Calculated properties

Substitutional phosphorus on the silicon site next to substitutional nitrogen on the oxygen site in HfSiO4 (hafnium(IV) silicate) (space group I4_1/amd) (charge +1, spin 1/2, about Cs symmetry, nucleus: O with 1 Si at 1.63 Å and 2 Hf at 2.11 to 2.31 Å, 2.8 Å from the atom with the most spin, mean of 2 alike) was studied in HSE06 hybrid DFT, where its ¹⁷O HFC principal value Aii (lowest in magnitude) equals -3.07 MHz, its intermediate-magnitude principal value of the ¹⁷O hyperfine tensor equals -3.20 MHz, its largest-magnitude principal value of the ¹⁷O hyperfine tensor equals -15.5 MHz and its core correction A1c to the ¹⁷O Fermi-contact hyperfine coupling equals 3.14 MHz.
an extra La atom in amorphous Ru50Ti50 (relaxed from the largest voids, mean over sites) was studied in r2SCAN meta-GGA (remark: a learned potential made the glass), where its net Bader charge on La in the relaxed resting position equals 0.88 e, its atomic volume of La at its relaxed site from Bader analysis equals 19.6 Å^3, its La magnetic moment at the energy minimum equals 0 μB and its d_min(La–X) at rest, X = any neighbouring atom equals 2.64 Å.
gaseous ScCp2Br (name: bromobis(cyclopentadienyl)scandium) was studied in binary-encounter-Bethe (BEB) theory on Hartree-Fock orbitals with an ωB97M-V threshold (remark: not checked against measurements), where its 10 eV total electron ionisation (EI) cross-section equals 0.550 Å², its 12 eV total electron ionisation (EI) cross-section equals 2.57 Å², its 15 eV total electron ionisation (EI) cross-section equals 5.74 Å², its 20 eV total electron ionisation (EI) cross-section equals 11.7 Å², its 30 eV total electron ionisation (EI) cross-section equals 20.3 Å² and its 50 eV total electron ionisation (EI) cross-section equals 27.1 Å².
the reaction Ru(chd)(CO)3* → Ru(CO)3* + chd* on Ru(10-15) precovered with 5.9 NH per nm² (1.69 nm² cell, chd: 1,3-cyclohexadiene) was studied in harmonic transition-state theory on optB88-vdW//rev-vdW-DF2 (remark: the same calculation in rev-vdW-DF2 missed its lab check on clean surfaces' barriers; the layer rearranges into a higher form than its reference, and a lower one may exist; an adsorbed state may be short-lived; the search may have missed a lower arrangement of the layer; DFT didn't follow the whole path; may be too fast, as any rise to the separated fragments isn't counted), where its 200 °C forward rate constant, log10(k/s⁻¹) equals -2.1, its 300 °C forward rate constant, log10(k/s⁻¹) equals 0.5 and its 400 °C forward rate constant, log10(k/s⁻¹) equals 2.4.
Substitutional phosphorus on the aluminum site in wurtzite aluminium nitride (net spin 1 μB at charge +1 and 0 μB at charge 0, in a metastable form at charge +1) was studied in HISS + one-dimensional multiphonon theory with HSE06 coupling (remark: one charge is never the lowest (negative U); such values missed their lab check badly, and real capture can be far faster), where its electron trapping cross-section at 300 K, direct multiphonon mechanism, trap charge +1 before capture equals 4e-15 cm².
Within r²SCAN with semicore states, a Ga atom (bonded to 4 O at 1.78 to 1.88 Å) in amorphous indium-gallium oxide (1:5 In:Ga) (defect-free, quenched sample 6) (remark: such values missed their lab check; a learned potential made the glass) is found to have a ⁷¹Ga quadrupole coupling constant (C_Q) of -17.7 MHz.
a free-standing (001) film of 6 cation layers cut from monoclinic (P21/c) HfO2 (2×1 cell, bare, doped with 2 Nd for Hf and 1 O vacancy per 53 Å² cell, dopants in the outermost cation layer) was studied in one-shot HSE06 on r²SCAN+rVV10 orbitals and geometries (remark: the same calculation in r2SCAN+rVV10 missed its lab check; includes a lasting rearrangement of the host; the doped film is only metastable with the dopants in the middle), where its segregation energy from the film center, negative if favorable equals -1.405 eV per Nd.
Within r²SCAN+rVV10, vacancy-compensated Be-doped Pca2₁ HfO2, Be on 3.12% of cation sites and vacancies on 1.56% of O sites ((111) film at 0% biaxial strain, one quasi-random Hf31BeO63 cell, uniform polarization reversal with oxygen crossing the cation planes, through Pbcm) (remark: this method missed its lab check; real films switch at far lower fields) is found to have an intrinsic coercive field for forward switching, from the steepest slope of the energy path of 25.8 MV/cm and an Ec,int from the path's maximum slope, backward direction of 18.1 MV/cm.
Within r2SCAN meta-GGA, InSb (F-43m) with Zn on 1.56% of the In sites (2.3×10²⁰ cm⁻³) (periodic array of neutral dopants, at the undoped r2SCAN+rVV10 lattice) (remark: not checked against measurements) is found to have an average relative change in lattice parameter for an unconstrained cell of -0.132 %, a lattice strain Δa/a0 normalised by the number of dopant atoms per unit volume of -5.84 Å^3 and a calculated ΔEg from dopant-induced strain only of 0.024 eV.
Within PBEsol on HSE06 geometries, an interstitial hydrogen atom next to substitutional germanium on the lanthanum site in hexagonal lanthanum sesquioxide (charge +1, spin 1/2, about Cs symmetry, nucleus: O with 1 Ge at 1.93 Å and 3 La at 2.53 to 2.58 Å, 1.93 Å from the atom with the most spin, mean of 2 alike) (remark: this charge is never the stable one) is found to have a ¹⁷O hyperfine coupling (Axx + Ayy + Azz)/3 of -95.5 MHz, an anisotropic ¹⁷O hyperfine coupling constant b (A∥ = a + 2b) of -19.7 MHz, a ¹⁷O quadrupolar coupling constant CQ of -4.43 MHz and a ∫(ρ↑ − ρ↓) dV over the atom's Voronoi cell of 0.143 electrons.
As-substituted Si site at the tetragonal MoSi2(110)–bcc Ta(110) coincidence-lattice interface (one solute atom per 1.06 nm², matched at 3:7 surface cells, rotated by 24.7°, Ta strained by 1.4% and -3.1%) was studied in RPBE (remark: not checked against measurements; an idealized interface, with no sites tried inside the Ta), where its min E_seg vs. substitutional solute in bulk MoSi2 (E_seg < 0: segregation favored) equals -0.39 eV.
Within HSE06 on r²SCAN geometries, bulk BAs (F-43m) in which C substitutes for 6.25% of the As (N_C = 2.3×10²¹ cm⁻³) (periodic array of neutral dopants, at the undoped r2SCAN lattice, no spin-orbit coupling) (remark: not checked against measurements) is found to have a hole Fermi energy measured down from the top of the valence band of 0.587 eV and a height of the conduction-band minimum (CBM) above the Fermi energy of 2.342 eV.
Rhodium diffusion via vacancies in MoP (molybdenum monophosphide) (space group P-6m2) (on P's site, paired with a vacancy of P) was studied in r2SCAN meta-GGA (remark: this method missed its lab check; an upper bound), where its Q at fixed vacancy concentration equals 1.55 eV.
Within rev-vdW-DF2, Cu(dmap)2 adsorbed on Al-terminated θ-CuAl2(001) precovered with 1.1 dmap per nm² (1.83 nm² cell, dmap: 1-dimethylamino-2-propoxide) (remark: this method missed its lab check on clean surfaces; the surface itself rearranges; a bond is so stretched that an adsorbate may be little more than its pieces; the clean surface was searched harder than the layer; it binds differently on the clean surface) is found to have an E_ads − E_ads(clean surface), positive if weaker of 0.56 eV.
A Zn atom (bonded to 4 O at 1.95 to 1.98 Å) in amorphous indium-zinc oxide (1:2 In:Zn) (defect-free, quenched sample 4) was studied in LAK on r²SCAN geometries (remark: such values missed their lab check; a learned potential made the glass), where its ⁶⁷Zn quadrupole coupling constant (C_Q) equals -10.2 MHz.
Within DD-r²SCAN, a substitutional iridium dopant in diamond cubic elemental silicon (net spin 0 μB at charge +1 and 1 μB at charge 0) (remark: such barriers missed their lab check, and real ones can be far lower) is found to have a nonradiative electron capture barrier in the Marcus approximation, charge state +1 before capture of 0.32 eV and a Marcus activation energy for hole capture by the defect in charge state 0 of 0.35 eV.
Within r²SCAN-D4/SMD//B3LYP-D4, the breaking of the Si-O bond in a cluster model of SiO2, Si(OSiH3)F2-OSiH3, on reaction with HF2⁻ in the aqueous phase (4 further explicit waters, etchant at 1 mol/L, an alternative to the lowest path found, associative path) (remark: this method missed its lab check) is found to have a Gibbs free energy barrier at 25 °C (largest rise from the reactants or any preceding minimum) of 27.2 kJ mol⁻¹.
Within optB88-vdW//rev-vdW-DF2, SiH3SiHSiH3 adsorbed on (100)-oriented, Co/Si-terminated CoSi after prior adsorption of 8.5 Cl atoms per nm² (1.17 nm² cell) (remark: the same calculation in rev-vdW-DF2 missed its lab check on clean surfaces; the surface itself rearranges; the layer rearranges into a higher form than its reference, and a lower one may exist) is found to have a formation energy with SiH4(g) and H2(g) as reference states of 0.50 eV and an E_ads − E_ads(clean surface), positive if weaker of 3.57 eV.
Within PBEsol on r²SCAN geometries, an Ir atom dissolved interstitially in amorphous Y2O3 (charge 0, mean over cells' lowest sites) (remark: not checked against measurements; a learned potential made the glass) is found to have an insertion energy relative to bulk Ir of 2.78 eV and a solution energy relative to an isolated Ir atom of -5.60 eV.
Within PBE0-D3(BJ)/SMD//B3LYP-D4 with no outer waters, the aqueous conversion of [NbO(C2H3O2)(C2H4O2)(OH)2(H2O)] (distorted octahedral, singlet, ligand bound by 2 carboxyl O, protonated at carboxyl O) to [NbO(C2H3O2)(C2H4O2)(OH)2] (octahedral, singlet, ligand bound by 3 carboxyl O, protonated at carboxyl O) (balanced by liquid water; ligand, in any protonation state: acetate) (remark: not checked against measurements) is found to have a standard Gibbs free energy change at 25 °C of 6.6 kJ mol⁻¹.
An interstitial fluorine atom in monoclinic hafnium(IV) oxide (space group P2_1/c) (charge -1, no free-carrier scattering, 1e20 defects/cm³) was studied in r²SCAN + T-matrix and Boltzmann transport (remark: this method missed its lab check on dopants that give free carriers; the defect's scattering is probably a little low; the host's anharmonic force constants fit less well than usual), where its mean phonon-defect scattering rate τ⁻¹ at 1.5 THz from the force-constant perturbation VK alone equals 12 ns⁻¹, its mean phonon-defect scattering rate τ⁻¹ at 2 THz from the force-constant perturbation VK alone equals 58 ns⁻¹, its mean phonon-defect scattering rate τ⁻¹ at 3 THz from the force-constant perturbation VK alone equals 47 ns⁻¹, its mean phonon-defect scattering rate τ⁻¹ at 4 THz from the force-constant perturbation VK alone equals 48 ns⁻¹, its mean phonon-defect scattering rate τ⁻¹ at 6 THz from the force-constant perturbation VK alone equals 87 ns⁻¹ and its mean phonon-defect scattering rate τ⁻¹ at 8 THz from the force-constant perturbation VK alone equals 120 ns⁻¹.
Within G0W0@ωB97X-D3(BJ)//ωB97X-D3(BJ), gaseous Li(OAc) (name: (acetato)lithium) (remark: not checked against measurements) is found to have a binding energy of occupied level 2, counted from the highest, with levels of like energy grouped of 10.6 eV, a binding energy of occupied level 3, counted from the highest, with levels of like energy grouped of 13.1 eV, a binding energy of occupied level 4, counted from the highest, with levels of like energy grouped of 13.8 eV, a binding energy of occupied level 5, counted from the highest, with levels of like energy grouped of 15.3 eV, a binding energy of occupied level 6, counted from the highest, with levels of like energy grouped of 15.5 eV and a binding energy of occupied level 7, counted from the highest, with levels of like energy grouped of 17.4 eV.
the reaction Ni(CH2CHCH2)(Cp)* → Ni(CH2CCH2)(Cp)* + H* on Si-terminated NiSi2(111) precovered with 5.2 CH2CHCH2 per nm² (1.15 nm² cell) was studied in harmonic transition-state theory on r²SCAN+rVV10//rev-vdW-DF2 (remark: the same calculation in rev-vdW-DF2 missed its lab check on clean surfaces' barriers; the surface itself rearranges; the layer rearranges into a lower form than its reference; the layer has a lower arrangement that the search missed; counts from the reactant's rearranged layer; the top may be too high, as its layer is in a higher form than the reactant's; the search may have missed a lower arrangement of the layer; may be too fast, as any rise to the separated fragments isn't counted), where its 200 °C forward rate constant, log10(k/s⁻¹) equals -13.3, its 300 °C forward rate constant, log10(k/s⁻¹) equals -9.0 and its 400 °C forward rate constant, log10(k/s⁻¹) equals -6.0.
Within r²SCAN+rVV10, the etch step (*Ge)3Ge(NH2) + H2O(g) → (*Ge)2Ge(NH2)(OH) + *GeH (H2O breaking the Ge-Ge back bond) on Ge(111):H (1 H per top Ge) (1.25 nm² cell) (remark: not checked against measurements) is found to have a ΔE_ads prior to reaction (< 0 when bound) of -0.34 eV and a reaction energy from separated reactants to product of 0.74 eV.
Within BEEF-vdW on rev-vdW-DF2 geometries, an ordered monolayer of the alcohol C4H10O (R-OH → RO* + H*, R = butyl, H* on a surface anion) on bare β-Ga2O3(010) (4.37 molecules per nm², 3 per cell) (remark: not checked against measurements; the uncoated surface has a lower, rebuilt form; includes a rearrangement of the surface) is found to have a per-molecule reaction energy ΔEr (from the uncoated surface and gaseous reactant, ΔEr < 0 favorable) of -1.65 eV.
Zr on Si's site next to a vacancy of Si in α-quartz SiO2 (space group P3221) (net spin 0 μB at charge 0 and 1 μB at charge -1) was studied in r2SCAN meta-GGA (remark: a lower electronic state was found; the carrier changes its orbital on the way; one vibration describes it poorly; from an extrapolated curve; such barriers missed their lab check, and real ones can be far lower), where its Eb,n (classical, CC diagram, q = 0 before capture) equals 0.02 eV.
O on C's site in C (space group Fd-3m) (charge -1, Cs but nearly C2v symmetry, atom: the defect's O, with 2 C as neighbours) was studied in r2SCAN meta-GGA, where its ωE (stiffest axis, all other atoms clamped) equals 844 cm^-1, its middle principal Einstein frequency of the atom with the rest of the lattice held fixed equals 681 cm^-1 and its lowest principal Einstein frequency of the atom with the rest of the lattice held fixed equals 363 cm^-1.
Within r2SCAN meta-GGA, an In atom (bonded to 5 O; 2.87 Å from the defect) at two interstitial H from a split H2 (charge 0; as one H on metal and a hydroxyl; the metals nearest to either H are In at 1.8 Å, Zn at 2.3 Å, Zn at 2.4 Å, In at 2.8 Å and In at 2.8 Å) in amorphous In-Zn oxide (In:Zn = 5:1) (remark: not checked against measurements; a learned potential made the glass; with the core hole its sign may differ) is found to have an initial-state chemical shift of the In 1s binding energy from its mean in the defect-free film of 0.30 eV and an initial-state In 1s core-level shift (CLS) from the same atom's binding energy in the pristine structure of 0.38 eV.
Ti on the Al site at the coincidence interface between RuAl(110) and O-terminated α-quartz SiO2(0001) (one solute atom per 1.26 nm², matched at 10:6 surface cells, rotated by 0°, SiO2 strained by 1.1% and -1%) was studied in RPBE (remark: not checked against measurements; an idealized interface, with no sites tried inside the SiO2; the partner has distorted; the host has moments that may be an artifact; the interface was relaxed in a higher electronic state), where its min E_seg vs. substitutional solute in bulk RuAl (E_seg < 0: segregation favored) equals -0.31 eV.
A Ga atom (bonded to 4 O; 3.48 Å from the defect) at interstitial H (charge -1; as H on metal; nearest metals In at 1.8 Å, In at 2.0 Å, Ga at 3.1 Å, Ga at 3.5 Å and Ga at 3.7 Å) in amorphous indium-gallium oxide (1:1 In:Ga) was studied in r2SCAN meta-GGA (remark: such values missed their lab check; a learned potential made the glass; usually not the lowest form at this charge), where its ⁷¹Ga quadrupole coupling constant (C_Q) equals 22.2 MHz and its EFG asymmetry parameter η equals 0.58.
A Ga atom (bonded to 4 O; 3.36 Å from the defect) at an O vacancy holding two H (charge +2; as one H on metal and a hydroxyl; the missing O was bonded to 2 Ga and 1 Zn; nearest metals Ga at 1.8 Å, Ga at 1.9 Å, Zn at 2.6 Å, Zn at 3.2 Å and Ga at 3.4 Å) in a-In–Ga–Zn–O with cation ratio In:Ga:Zn = 1:3:6 was studied in HSE06 on r²SCAN geometries (remark: such values missed their lab check; a learned potential made the glass), where its ⁷¹Ga quadrupole coupling constant (C_Q) equals 11.4 MHz.
Within ωB97X-D3(BJ), gaseous Nb(CF3)Cl4⁻ (doublet, anion of: tetrachloro(trifluoromethyl)niobium) is found to have a largest Cl–Nb–Cl bond angle of 124 °.